HSE06-D3(BJ)//r2SCAN+rVV10 run on model native oxide of W: a-WO3, 4.1 OH nm⁻², reaction BuPO3H2 → PC4H11O3(H)* (in which the surface's O-H bond parts, with what it took from the surface in brackets; BuPO3H2 = butylphosphonic acid), 1.46 nm² surface unit cell (remark: not checked against measurements; one patch of a glass that a learned potential made) finished: reaction energy (from the separated reactants to the adsorbed products) = -1.71 eV
r2SCAN+rVV10 run on perovskite SrTiO3 with 1 substitutional W_Ti and 1 V_Sr in 8 formula units, lowest arrangement found, stress-free, space group R3 (remark: not checked against measurements) finished: largest displacement of O from its ideal site = 0.18 Å
transition-state theory on r2SCAN+rVV10 run on amorphous HfO2 with 6.7 OH per nm², reaction O-H* + Hf(NMe2)4 → O-Hf(NMe2)3* + HNMe2 (Hf(NMe2)4 = tetrakis(dimethylamido)hafnium) at a full inhibitor layer of aniline (bound by aniline + OH* → C6H6N* + H2O; 4.2 per nm²), 1.19 nm² cell, gas at 10 Pa (remark: not checked against measurements; a surface atom is drawn up, over an unknown barrier; an unconfirmed saddle; one patch of a glass that a learned potential made; with estimated vibrations) finished: log10 of the prefactor of the reaction from the adsorbed state in s⁻¹ (250 °C) = 9.9, log10 of the rate constant of the reaction from the adsorbed state in s⁻¹ (250 °C) = -13.0
HSE run on zinc-blende GaP in F-43m, Na_{i} finished: distance from the Na atom to its nearest neighbour, Ga (charge +1) = 2.53 Å
HSE06 on r2SCAN geometries run on underdense amorphous InGaZnO4 of density 5.53 g/cm³, O atom (bonded to 1 In and 3 Zn; 2.46 Å from the defect) at an O vacancy (charge +2; the missing O was bonded to 2 Ga and 3 Zn; nearest metals Zn at 2.1 Å, Ga at 2.2 Å, Zn at 2.4 Å, Zn at 2.4 Å and Ga at 2.8 Å) (remark: such values missed their lab check; a learned potential made the glass; includes a lasting rearrangement of the glass) finished: quadrupole coupling C_Q of ¹⁷O = 2.62 MHz
r2SCAN+rVV10 run on one Sr atom on free-standing monolayer h-BN with a single N vacancy, at the transition state for passing through finished: height above the sheet's mid-plane = -0.59 Å, Bader charge of Sr = 1.52 e, Hirshfeld moment of Sr = 0.13 μB, net spin moment = 1 μB, shortest Sr-N distance = 2.32 Å, shortest Sr-B distance = 2.46 Å
r2SCAN + defect scattering theory run on orthorhombic PtSi in Pnma, substitutional H (H_Pt) in the off-centre configuration (remark: not checked against measurements; the crystal distorts easily, so it may depend on the cell; may depend on the cell's size) finished: residual resistivity in the dilute limit (averaged over directions) = 38.4 μΩ cm per at.%
r2SCAN on PBEsol geometries run on cubic Al in Fm-3m, P randomly substituted for Al, c = 2.9/100 per lattice site finished: density of states at the Fermi level = 0.37 states/(eV atom)
GGA-PBEsol run on Sc-substituted wurtzite AlN (12.5% cation-site substitution), zero stress, single Al42Sc6N48 SQS, homogeneous polarization switching via the nonpolar h-BN-like phase finished: spontaneous polarization (half the charge switched along c) = 125.6 μC/cm²
HSE06 on r2SCAN geometries run on non-crystalline In–Ga–Zn oxide with [In]:[Ga]:[Zn] = 5:1:6, Zn atom (bonded to 5 O; 3.53 Å from the defect) at interstitial H (charge -1; as a hydroxyl; nearest metals In at 2.5 Å, In at 2.6 Å, Zn at 2.6 Å, Zn at 2.7 Å and In at 2.9 Å) (remark: such values missed their lab check; a learned potential made the glass; it may ionize in a larger cell; metals trap two of the electrons, and in HSE06 such forms are almost never as stable as charge +1; includes a lasting rearrangement of the glass) finished: quadrupole coupling C_Q of ⁶⁷Zn = 15.5 MHz
harmonic transition-state theory on rev-vdW-DF2 run on SiClI2(a) → SiClI(a) + I(a) on the Si-terminated (112) face of the tetragonal polymorph of MoSi2 (remark: this method missed its lab check on barriers) finished: log10 of the forward rate constant in s⁻¹ (200 °C) = 11.9, log10 of the forward rate constant in s⁻¹ (300 °C) = 11.9, log10 of the forward rate constant in s⁻¹ (400 °C) = 12.0, log10 of the backward rate constant in s⁻¹ (300 °C, per site at unit coverages) = 8.4
transition-state theory on r2SCAN+rVV10 run on amorphous SiO2 with 4.1 Si-CH3 per nm², reaction MoOCl4 → MoOCl4* (with its Mo=O added across a bond of the surface's Si, which opens), 1.45 nm² cell, gas at 10 Pa (remark: this method missed its lab check on sticking probabilities; an unconfirmed saddle; may include the release of crowding strain; one patch of a glass that a learned potential made; the slab may have a lower form; with estimated vibrations) finished: Arrhenius activation energy of the reaction from the adsorbed state (250 °C) = 1.33 eV, log10 of the prefactor of the reaction from the adsorbed state in s⁻¹ (250 °C) = 12.7, log10 of the rate constant of the reaction from the adsorbed state in s⁻¹ (250 °C) = -0.1, log10 of the reverse rate constant in s⁻¹ (250 °C) = 7.7, log10 of the forward rate per site in s⁻¹, ignoring the reverse reaction (250 °C) = -8.2
ωB97M-V/SMD//B3LYP-D4 with no outer waters run on [RuF2(H2O)4]⁺ dissolved in water, spin-1/2 octahedral complex finished: Wiberg bond order from Ru to F = 0.52, lowest Wiberg bond order from Ru to water = 0.32, highest Wiberg bond order from Ru to water = 0.33
PBEsol Born charges run on otherwise H-terminated 4H-SiC(11-20), cell's unreacted Si-H bonds (4, held in place) around the step SiH4(g) → SiH3* + H* (at two bonded surface atoms (bare Si and bare C)), 1.1 nm² supercell (remark: not checked against measurements; the product may have lower forms; rough, from few k-points) finished: summed infrared intensity of their stretches (after the step, field normal to the surface) = 73 km/mol
CCSD(T) with measured sublimation enthalpies and rev-vdW-DF2's formation energy of the solid run on reaction Ru(acac)2(CO)2(g) + 10 SiHCl3(g) → RuSi(s) + 5 SiCl4(g) + 4 SiCl2(g) + 5 C2H2(g) + 2 CO(g) + 2 H2(g) + 2 HCl(g) + 4 H2O(g), acac: acetylacetonate finished: reaction enthalpy at 298 K = 17.47 eV
ωB97M-V/SMD//B3LYP-D4 run on aqueous cleavage of the Si-O bond of Si(OH)2-O in the ring Si(OH)2O(SiH2O)4 (a cluster model of SiO2) by OH⁻, explicit solvation by 3 further H2O, 1 mol dm⁻³ etchant, by an associative mechanism (remark: this method missed its lab check; the change with temperature is unreliable) finished: Gibbs energy barrier at 80 °C (largest rise from the reactants or any minimum reached first) = 63.4 kJ/mol, log10 of the Eyring rate per bond in s⁻¹ (80 °C, 1 mol/L of etchant) = 3.5